Computed values

The (0001) facet of h-MgO (P63/mmc) (d_slab = 10.6 Å) was studied in PBEsol, where its theoretical band gap equals 3.27 eV. Experimentally, bulk MgO (phase not stated) has a band gap of 7.8 eV (bulk value, approximate).
Neutral O in an interstitial position in Ni (Fm-3m) (27-atom cell, chemical potentials of the pure elements) was studied in PBE, where its defect formation energy equals 0.85 eV.
The (001) surface of MnP-type PdSi (Pnma) (9.1 Å film) was studied in PBE, where its work function equals 4.66 eV.
Within revTPSS, a neutral H interstitial in wurtzite MgTe (P63mc) (36-atom cell, Te-rich) (remark: doubtful: it includes the strain energy of another functional's geometry) is found to have a defect formation energy of 2.06 eV.